formula  method  remark  common logarithm of the desorption rate coefficient k_des in s⁻¹ at 200 °C  common logarithm of the desorption rate coefficient k_des in s⁻¹ at 300 °C  common logarithm of the desorption rate coefficient k_des in s⁻¹ at 400 °C
adsorbed AlH2Cl on Al-terminated RuAl(100)  detailed balance with unit sticking on rev-vdW-DF2  this method missed its lab check on binding energies  -7.6  -3.3  -0.3
adsorbed NH3 on Al-terminated Al3Ti(110)  detailed balance with unit sticking on RPBE//rev-vdW-DF2  the same calculation in rev-vdW-DF2 missed its lab check on binding energies  10.3  11.0  11.5
cyclo-C(CH2CH3)CH2CH2CH2CH_ads at the Rh(211) surface  detailed balance with unit sticking on optB88-vdW//rev-vdW-DF2  the same calculation in rev-vdW-DF2 missed its lab check on binding energies  -3.9  -0.1  2.5
CH3C(CH3)O on the silicon-terminated (021) surface of C49-phase TiSi2 (lattice parameters a < c < b)  detailed balance with unit sticking on rev-vdW-DF2  this method missed its lab check on binding energies; the surface itself rearranges  3.4  6.1  7.9
Al/Ir-terminated IrAl(110) with adsorbed HCHO  detailed balance with unit sticking on RPBE//rev-vdW-DF2  the same calculation in rev-vdW-DF2 missed its lab check on binding energies  12.3  13.2  13.8
atomic F adsorbed on Si-terminated ZrSi2(021) (axes c < a < b)  detailed balance with unit sticking on RPBE//rev-vdW-DF2  the same calculation in rev-vdW-DF2 missed its lab check on binding energies  -36.5  -27.6  -21.3
cyclo[C(CH2CH3)CH2CH2CHCHCH] adsorbed on Ru(10-11)  detailed balance with unit sticking on rev-vdW-DF2  this method missed its lab check on binding energies  -12.2  -6.8  -3.0
HCN/RhSi(011) (MnP-type, Si-terminated, axes b < a < c)  detailed balance with unit sticking on RPBE//rev-vdW-DF2  the same calculation in rev-vdW-DF2 missed its lab check on binding energies  12.3  13.0  13.5
adsorbed CH3NH2 on Si-terminated CoSi2(111)  detailed balance with unit sticking on r2SCAN+rVV10//rev-vdW-DF2  the same calculation in rev-vdW-DF2 missed its lab check on binding energies  2.9  5.2  6.8
AlH(CH3)F adsorbed on Al/Rh-terminated RhAl(110)  detailed balance with unit sticking on r2SCAN+rVV10//rev-vdW-DF2  the same calculation in rev-vdW-DF2 missed its lab check on binding energies  -14.7  -9.2  -5.3
Ni(CO)4 adsorbate on Ni(111)  detailed balance with unit sticking on rev-vdW-DF2  this method missed its lab check on binding energies; some starts fell apart, so it may be short-lived  -11.7  -6.8  -3.3
C2H6 adsorbate on Mo(111)  detailed balance with unit sticking on optB88-vdW//rev-vdW-DF2  the same calculation in rev-vdW-DF2 missed its lab check on binding energies  11.3  11.7  12.0